Computed values

With harmonic transition-state theory on rev-vdW-DF2, we obtain for IrCl(CO)(a) → Ir(CO)(a) + Cl(a) on the Ir(111) facet (remark: this method missed its lab check on barriers) a log10(k1/s⁻¹), forward step, T = 200 °C of 5.8, a log10(k1/s⁻¹), forward step, T = 300 °C of 7.1, a log10(k1/s⁻¹), forward step, T = 400 °C of 8.0 and a log10 of the reverse rate coefficient in s⁻¹ per surface site at 300 °C, for unit coverages of the reacting species of 10.7. With r2SCAN-D4//ωB97X-D3(BJ), we obtain for the gas-phase dissociative electron attachment e⁻ + PH2(NEtMe) → PH(NEtMe)⁻ + H (remark: not checked against measurements) a 0 K thermochemical threshold energy of 2.33 eV. Calculations on the electron-attachment-induced cleavage of vapor-phase SiBrI2 into neutral SiI2 and the atomic bromine anion with CCSD(T)//ωB97X-D3(BJ) (remark: not checked against measurements) yield a 0 K thermochemical threshold energy of -1.06 eV. Calculations on Al_Ge in Ge4Se3S (P-1, no. 2) (an ordered alloy, on the 2i site with 1 S + 2 Se neighbours at a mean 2.53 Å) with r2SCAN+rVV10 yield a net atomic charge of Al from Bader analysis, defect charge state +1 of 2.19 e, a net atomic charge of Al from Bader analysis, defect charge state 0 of 1.65 e and a net atomic charge of Al from Bader analysis, defect charge state -1 of 1.49 e.